Computed values

compound; case; theory; remark; net Bader charge on the Si atom involved in the reaction at the transition state [e]; net Bader charge on the O atom involved in the reaction at the transition state [e]; net Bader charge on the Cl atom involved in the reaction at the transition state [e]; net Bader charge on the H atom involved in the reaction at the transition state [e]
amorphous SiO2 bearing 2.1 trimethylsiloxy groups and 2.1 OH groups per nm²; etch step (*O)3Si(OSi(CH3)3) + HCl(g) → (*O)3SiCl + Si(CH3)3(OH)(g) (HCl replacing OSi(CH3)3), Si site with initial Si-O bond lengths of 1.59, 1.61, 1.65 and 1.65 Å, cleavage of the 1.59 Å bond, 1.45 nm² surface cell; r2SCAN+rVV10; "one patch of a glass that a learned potential made; one site of one small amorphous model; the saddle covers only a later part of the step; charges from the smooth valence density"; 3.16; -1.49; -0.75; 0.66